- shorted MIM capacitor with a wurtzite AlN(0001) layer and SrVO$_3$(001) electrodes (VO$_2$ termination), 8 cation planes thick, cubic perovskite SrVO3 strained to fit the film, abrupt single-domain model: spin-polarized r2SCAN+rVV10 on geometries relaxed without spin (remark: the same calculation in r2SCAN+rVV10 missed its lab check; an electrode reconstructed; sensitive to spin; includes any change in the interface's bonding) change in the electron barrier on polarization switching (pointing away from the electrode minus toward it) 1.59 eV
- shorted MIM capacitor with a wurtzite AlN(0001) layer and SrNbO$_3$(001) electrodes (SrO termination), 8 cation planes thick, cubic perovskite SrNbO3 strained to fit the film, abrupt single-domain model: RPBE on r2SCAN+rVV10 geometries (remark: the same calculation in r2SCAN+rVV10 missed its lab check; the electrode is strained by up to 5.7%; an electrode reconstructed; sensitive to spin; includes any change in the interface's bonding) change in the electron barrier on polarization switching (pointing away from the electrode minus toward it) 2.88 eV
- a shorted capacitor of wurtzite Al0.67Sc0.33N (0001) between Pt(111) electrodes, 8 cation planes thick, ordered alloy with zigzag chains of the rarer cation, fcc Pt strained to fit the film, abrupt single-domain model, with 1/3 N removed and 1/3 O added for each outermost cation at its top interface, at the top electrode: PBEsol on r2SCAN+rVV10 geometries (remark: the same calculation in r2SCAN+rVV10 missed its lab check; includes any change in the interface's bonding) change in the electron barrier on polarization switching (pointing away from the electrode minus toward it) 0.50 eV
- a shorted capacitor of polar (Pca21) HfO2 (111) between V-ended VN(111) electrodes, 6 cation planes thick, rock-salt VN strained to fit the film, abrupt single-domain model, polarization counted from cubic fluorite: r2SCAN+rVV10 (remark: this method missed its lab check; the electrode is strained by up to 7.3%; an electrode reconstructed; includes any change in the interface's bonding) change in the electron barrier on polarization switching (pointing away from the electrode minus toward it) -0.16 eV, change in the electron barrier on polarization switching (pointing away from the electrode minus toward it, scaled to a thick film) -0.15 eV, effective screening length -0.021 Å
- short-circuited metal-insulator-metal stack (metal: Rh(111), insulator: wurtzite Al$_{0.67}$Sc$_{0.33}$N(0001)), 8 cation planes thick, ordered alloy with zigzag chains of the rarer cation, fcc Rh strained to fit the film, abrupt single-domain model: PBEsol with a finer k-mesh on r2SCAN+rVV10 geometries (remark: the same calculation in r2SCAN+rVV10 missed its lab check; includes any change in the interface's bonding) change in the electron barrier on polarization switching (pointing away from the electrode minus toward it) -0.08 eV
- a shorted capacitor of wurtzite Al0.86Sc0.14N (0001) between Pt(111) electrodes, 8 cation planes thick, ordered alloy with zigzag chains of the rarer cation, fcc Pt strained to fit the film, abrupt single-domain model: PBEsol with a finer k-mesh on r2SCAN+rVV10 geometries (remark: the same calculation in r2SCAN+rVV10 missed its lab check; includes any change in the interface's bonding) change in the electron barrier on polarization switching (pointing away from the electrode minus toward it) -0.20 eV
- metal-ferroelectric-metal stack of (001)-oriented P4mm KNbO$_3$ and Al(001) electrodes at zero bias, 16 cation planes thick, ending in NbO2 below and KO above, fcc Al strained to fit the film, abrupt single-domain model, at the bottom electrode: spin-polarized r2SCAN+rVV10 on geometries relaxed without spin (remark: the same calculation in r2SCAN+rVV10 missed its lab check; an electrode reconstructed; sensitive to the k-mesh; carriers spilled into the film in r2SCAN+rVV10, so barriers and fields reflect a pinned band edge, not the interface; includes any change in the interface's bonding) change in the electron barrier on polarization switching (pointing away from the electrode minus toward it) 0.03 eV
- ferroelectric o-phase (Pca21) HfO$_2$ (001) layer between two grounded Al (111) contacts, 8 cation planes thick, fcc Al strained to fit the film, abrupt single-domain model, polarization counted from cubic fluorite: PBEsol on r2SCAN+rVV10 geometries (remark: the same calculation in r2SCAN+rVV10 missed its lab check; the electrode is strained by up to 7.3%; includes any change in the interface's bonding) change in the electron barrier on polarization switching (pointing away from the electrode minus toward it) -0.04 eV
- short-circuited metal-ferroelectric-metal stack of orthorhombic Pca2_1 Hf$_{0.5}$Zr$_{0.5}$O$_2$(001) with NiO$_2$-terminated LaNiO$_3$(001) on both sides, 8 cation planes thick, ordered alloy, cubic perovskite LaNiO3 strained to fit the film, abrupt single-domain model, polarization counted from cubic fluorite: PBEsol with a finer k-mesh on r2SCAN+rVV10 geometries (remark: the same calculation in r2SCAN+rVV10 missed its lab check; the electrode is strained by up to 6.2%; an electrode reconstructed; a band edge is near the Fermi level in r2SCAN+rVV10, so carriers may spill into the film; includes any change in the interface's bonding) change in the electron barrier on polarization switching (pointing away from the electrode minus toward it) 0.23 eV
- a shorted capacitor of polar (Pca21) Hf0.5Zr0.5O2 (001) between SrO-ended SrVO3(001) electrodes, 8 cation planes thick, ordered alloy, cubic perovskite SrVO3 strained to fit the film, abrupt single-domain model, polarization counted from cubic fluorite: PBEsol with a finer k-mesh on r2SCAN+rVV10 geometries (remark: the same calculation in r2SCAN+rVV10 missed its lab check; the electrode is strained by up to 6.8%; sensitive to spin; includes any change in the interface's bonding) change in the electron barrier on polarization switching (pointing away from the electrode minus toward it) -0.37 eV
- short-circuited metal-insulator-metal stack (metal: Pt(110), insulator: wurtzite AlN(0001)), 8 cation planes thick, fcc Pt strained to fit the film, abrupt single-domain model: TASK on r2SCAN+rVV10 geometries (remark: the same calculation in r2SCAN+rVV10 missed its lab check; an electrode reconstructed; includes any change in the interface's bonding) change in the electron barrier on polarization switching (pointing away from the electrode minus toward it) 0.16 eV
- short-circuited TiB$_2$(0001)/Pca2_1-HfO$_2$(001)/TiB$_2$(0001) heterostructure with each electrode terminated by its B plane, 8 cation planes thick, AlB2-type TiB2 strained to fit the film, abrupt single-domain model, polarization counted from cubic fluorite: r2SCAN+rVV10 (remark: this method missed its lab check; includes any change in the interface's bonding) change in the electron barrier on polarization switching (pointing away from the electrode minus toward it) -0.51 eV, change in the electron barrier on polarization switching (pointing away from the electrode minus toward it, scaled to a thick film) -0.43 eV, effective screening length -0.035 Å
- short-circuited metal-insulator-metal stack (metal: Al(111), insulator: wurtzite Al$_{0.67}$Sc$_{0.33}$N(0001)), 8 cation planes thick, ordered alloy with zigzag chains of the rarer cation, fcc Al strained to fit the film, abrupt single-domain model, with 1 N added for each outermost cation at its top interface, at the top electrode: PBEsol on r2SCAN+rVV10 geometries (remark: the same calculation in r2SCAN+rVV10 missed its lab check; an electrode reconstructed; a band edge is near the Fermi level in r2SCAN+rVV10, so carriers may spill into the film; includes any change in the interface's bonding) change in the electron barrier on polarization switching (pointing away from the electrode minus toward it) 1.31 eV
- short-circuited IrAl(110)/Hf$_{0.5}$Zr$_{0.5}$O$_2$(001)/IrAl(110) capacitor with a ferroelectric Pca2_1 film, 8 cation planes thick, ordered alloy, CsCl-type IrAl strained to fit the film, abrupt single-domain model, polarization counted from cubic fluorite: LDA on r2SCAN+rVV10 geometries (remark: the same calculation in r2SCAN+rVV10 missed its lab check; includes any change in the interface's bonding) change in the electron barrier on polarization switching (pointing away from the electrode minus toward it) 0.00 eV
- hexagonal wurtzite Al$_{0.67}$Sc$_{0.33}$N(0001) slab between the N-terminated (111) surfaces of two TaN electrodes shorted together, 8 cation planes thick, ordered alloy with zigzag chains of the rarer cation, rock-salt TaN strained to fit the film, abrupt single-domain model: PBEsol with a finer k-mesh on r2SCAN+rVV10 geometries (remark: the same calculation in r2SCAN+rVV10 missed its lab check; the electrode is strained by up to 5.4%; an electrode reconstructed; includes any change in the interface's bonding) change in the electron barrier on polarization switching (pointing away from the electrode minus toward it) 0.06 eV
- a shorted capacitor of wurtzite AlN (0001) between Ru(0001) electrodes, 6 cation planes thick, hcp Ru strained to fit the film, abrupt single-domain model: RPBE on r2SCAN+rVV10 geometries (remark: the same calculation in r2SCAN+rVV10 missed its lab check; the film is so thin that its interfaces distort its middle; sensitive to the k-mesh; includes any change in the interface's bonding) change in the electron barrier on polarization switching (pointing away from the electrode minus toward it) -0.18 eV
- polar o-phase (Pca21) ZrO$_2$ (111) layer between two grounded Mo (111) contacts, 6 cation planes thick, bcc Mo strained to fit the film, abrupt single-domain model, polarization counted from cubic fluorite: PBEsol on r2SCAN+rVV10 geometries (remark: the same calculation in r2SCAN+rVV10 missed its lab check; the electrode is strained by up to 6.8%; includes any change in the interface's bonding) change in the electron barrier on polarization switching (pointing away from the electrode minus toward it) -0.28 eV
- metal-ferroelectric-metal stack of (001)-oriented P4mm PbTiO$_3$ and Pt(001) electrodes at zero bias, 17 cation planes thick, ending in PbO, fcc Pt strained to fit the film, abrupt single-domain model, with La in place of all the outermost cations at its top interface, at the top electrode: PBEsol with a finer k-mesh on r2SCAN+rVV10 geometries (remark: the same calculation in r2SCAN+rVV10 missed its lab check; carriers spilled into the film in r2SCAN+rVV10, so barriers and fields reflect a pinned band edge, not the interface; a band edge is near the Fermi level in r2SCAN+rVV10, so carriers may spill into the film; includes any change in the interface's bonding) change in the electron barrier on polarization switching (pointing away from the electrode minus toward it) 1.83 eV
- a shorted capacitor of tetragonal (P4mm) KNbO3 (001) between LaO-ended LaNiO3(001) electrodes, 17 cation planes thick, ending in NbO2, cubic perovskite LaNiO3 strained to fit the film, abrupt single-domain model: r2SCAN+rVV10 (remark: this method missed its lab check; sensitive to the k-mesh; carriers spilled into the film in r2SCAN+rVV10, so barriers and fields reflect a pinned band edge, not the interface; rough, as the potential in the film isn't linear; includes any change in the interface's bonding) change in the electron barrier on polarization switching (pointing away from the electrode minus toward it) 0.02 eV, change in the electron barrier on polarization switching (pointing away from the electrode minus toward it, scaled to a thick film) 0.05 eV, effective screening length 0.006 Å
- a shorted capacitor of polar (Pca21) Hf0.5Zr0.5O2 (111) between Ru(0001) electrodes, 6 cation planes thick, ordered alloy, hcp Ru strained to fit the film, abrupt single-domain model, polarization counted from cubic fluorite, with 1/2 F added for each outermost cation at its top interface, at the bottom electrode: TASK on r2SCAN+rVV10 geometries (remark: the same calculation in r2SCAN+rVV10 missed its lab check; includes any change in the interface's bonding) change in the electron barrier on polarization switching (pointing away from the electrode minus toward it) -0.17 eV
- ferroelectric o-phase (Pca21) Hf$_{0.5}$Zr$_{0.5}$O$_2$ (001) layer between two grounded W (110) contacts, 8 cation planes thick, ordered alloy, at -2% biaxial strain, bcc W strained to fit the film, abrupt single-domain model, polarization counted from cubic fluorite: PBEsol on r2SCAN+rVV10 geometries (remark: the same calculation in r2SCAN+rVV10 missed its lab check; includes any change in the interface's bonding) change in the electron barrier on polarization switching (pointing away from the electrode minus toward it) -0.20 eV
- short-circuited metal-insulator-metal stack (metal: Cr(110), insulator: wurtzite AlN(0001)), 8 cation planes thick, bcc Cr strained to fit the film, abrupt single-domain model: LDA on r2SCAN+rVV10 geometries (remark: the same calculation in r2SCAN+rVV10 missed its lab check; includes any change in the interface's bonding) change in the electron barrier on polarization switching (pointing away from the electrode minus toward it) -0.71 eV
- short-circuited metal-insulator-metal stack (metal: Mo(110), insulator: wurtzite Al$_{0.67}$Sc$_{0.33}$N(0001)), 8 cation planes thick, ordered alloy with zigzag chains of the rarer cation, bcc Mo strained to fit the film, abrupt single-domain model, with 1 N added for each outermost cation at its top interface, at the bottom electrode: LDA on r2SCAN+rVV10 geometries (remark: the same calculation in r2SCAN+rVV10 missed its lab check; an electrode reconstructed; includes any change in the interface's bonding) change in the electron barrier on polarization switching (pointing away from the electrode minus toward it) -0.15 eV
- hexagonal wurtzite Al$_{0.67}$Sc$_{0.33}$N(0001) slab between the Ti-terminated (111) surfaces of two TiN electrodes shorted together, 8 cation planes thick, ordered alloy with zigzag chains of the rarer cation, rock-salt TiN strained to fit the film, single domain, with 1/3 N added for each outermost cation at its top interface, at the top electrode: TASK on r2SCAN+rVV10 geometries (remark: the same calculation in r2SCAN+rVV10 missed its lab check; the electrode is strained by up to 5.6%; an interface reacted; carriers spilled into the film in r2SCAN+rVV10, so barriers and fields reflect a pinned band edge, not the interface; includes any change in the interface's bonding) change in the electron barrier on polarization switching (pointing away from the electrode minus toward it) -2.24 eV